With RPBE//rev-vdW-DF2, we obtain for the reaction Ru(acac)2(CO)2* → Ru(CH3C(O)CHC(CH2)O)(acac)(CO)2* + H* on Ru(0001) precovered with 15.7 Zn per nm² (1.59 nm² cell, acac: acetylacetonate) an E$_{TS}$ relative to the gas-phase reactant of 3.18 eV. With HISS, we obtain for strontium at the hafnium position in ferroelectric orthorhombic HfO$_{2}$ (net spin 1 μB at charge -1 and 0 μB at charge -2) (remark: one charge is never the lowest (negative U)) a mass-weighted lattice relaxation ΔQ between the -1 and -2 charge states of 3.40 amu^½ Å and a maximum ionic displacement between the -1 and -2 charge states of 0.25 Å. Calculations on gaseous Sn(OH)(acac) (name: (acetylacetonato)(hydroxo)tin) with G0W0@ωB97X-D3(BJ)//ωB97X-D3(BJ) yield a vertical ionization energy from occupied level 1 (counted from the HOMO, degenerate levels as one) of 9.2 eV. With PBEsol on HSE06 geometries, we obtain for chromium at the tin position in rutile SnO$_{2}$ (charge -1, spin 3/2, about D2h symmetry, nucleus: Sn with 6 O at 2.03 to 2.09 Å, 3.68 Å from the atom with the most spin, mean of 4 alike) (remark: not a gapped ground state in this method) a spin-up minus spin-down electron count in the atom's Voronoi cell of 0.005 electrons. With HSE06 band edges on the r2SCAN+rVV10 line-up, we obtain for a shorted capacitor of tetragonal (P4mm) KNbO3 (001) between Rh-ended RhAl(001) electrodes (16 cation planes thick, ending in NbO2 below and KO above, CsCl-type RhAl strained to fit the film, abrupt single-domain model, polarized toward the top interface, reached by spontaneous reversal from the opposite polarity) (remark: this method missed its lab check; the electrode is strained by up to 5.6%; sensitive to the k-mesh; carriers spilled into the film in r2SCAN+rVV10, so barriers and fields reflect a pinned band edge, not the interface) a Schottky barrier for electrons Φ$_{Bn}$ (P away from the contact) of 0.24 eV, an electron barrier height for polarization directed toward the interface of 0.02 eV, a hole Schottky barrier height with polarization pointing away from the interface of 2.67 eV and a p-type SBH (polarization into the interface) of 2.89 eV. With GGA-PBEsol, we obtain for a single Mo atom adsorbed at an A-type, square-microfaceted step of Pt(111) (remark: the same calculation in r2SCAN+rVV10 missed its lab check on barriers; the adatom is metastable, as it's lower once it enters or rearranges the surface; it may sink or react before it hops; a lower route may have been missed; functionals disagree on its spin) an E$_{a}$ for step descent by exchange (initial state at the upper step edge) of 0.143 eV. Calculations on tungsten at the aluminum position in Al$_{3}$Nb (I4/mmm) (the lowest of the inequivalent sites) with RPBE on r2SCAN geometries (remark: not checked against measurements) yield a defect formation energy of dissolved W, chemical potentials fixed by bulk W and bulk Al of 2.21 eV. Calculations on Si-O bond breaking by F⁻ in the water-solvated Si(CH$_{3}$)F$_{2}$-OSiH$_{3}$ cluster model of a low-dielectric-constant organosilicate (3 further explicit waters, etchant at 1 mol/L, associative path) with DLPNO-CCSD(T)/CBS//B3LYP-D4 plus ωB97M-V/SMD solvation (remark: this method missed its lab check; the change with temperature is unreliable; rough, as its top isn't a saddle) yield a log10 of the Eyring rate constant per bond (s⁻¹) at 80 °C and 1 M etchant of -0.1.